Calculated properties

| Formula | Space group | Functional | Remark | Result |
|---|---|---|---|---|
| Zr11Os4 | Fm-3m, no. 225 | r2SCAN | - | Zr 4d partial density of states at the Fermi level per eV per Zr atom 0.83; Os 5d partial density of states at the Fermi level per eV per Os atom 0.31 |
| LaMg2Pd4Al | R-3m, no. 166 | r2SCAN | - | Re εr at 633 nm wavelength -10; Im(ε) at 633 nm 10 |
| Zr2P | Pnma, no. 62 | r2SCAN | - | V/N 18.8 Å³/atom |
| La3Mg3AuIn2 | P-62m, no. 189 | r2SCAN | metallic, and in good metals electrons carry most of the heat | Pugh ratio (K/G) 2.26; longitudinal speed of sound 3.66 km s⁻¹; vt 1.93 km s⁻¹; average sound speed v_avg 2.16 km s⁻¹; T_Debye 212 K; minimal lattice thermal conductivity (k_min) 0.46 W/m-K |
| LaIn2Ge2 | P-3m1, no. 164 | r2SCAN | - | Re εr at 633 nm wavelength 4.8; Im(ε) at 633 nm 21 |
| YB3O6 (yttrium metaborate) | Ibam, no. 72 | r2SCAN+SOC | - | SOC-induced valence-band spin splitting 0.00 meV; spin-splitting parameter α of the valence band 0.00 eV Å; conduction-band spin splitting Δc 0.00 meV; spin-splitting parameter α of the conduction band 0.00 eV Å |
| Ba3SbP | P21/c, no. 14 | r2SCAN+rVV10 | - | Pugh ratio (K/G) 2.07; longitudinal speed of sound 3.10 km s⁻¹; vt 1.68 km s⁻¹; average sound speed v_avg 1.88 km s⁻¹; T_Debye 164 K; minimal lattice thermal conductivity (k_min) 0.31 W/m-K |
| C8H18Cu2I2N2 | P21/c, no. 14 | HSE06 | - | computed band-gap energy 4.05 eV |
| Zr3Ti3Ga2Si | P-62m, no. 189 | r2SCAN | - | computed band-gap energy 0.00 eV |
| Zr6Pb2O | P4/mnc, no. 128 | r2SCAN | - | number of 2p electrons per oxygen atom in filled states 4.8; EF-referenced center of mass of the occupied O 2p partial DOS -6.95 eV |
| BaAg2In10 | Fmmm, no. 69 | r2SCAN | - | shear modulus 12.5 GPa; Young's modulus E 34.3 GPa; Poisson ratio 0.37; ρ 7.33 g/cm³; B 42.1 GPa; universal elastic anisotropy index 1.3 |
| TiPd2Zn | Pmmn, no. 59 | r2SCAN | - | interband part of Im ε(ω) at a photon energy of 3 eV 16; interband part of Im ε(ω) at a photon energy of 5 eV 8.0 |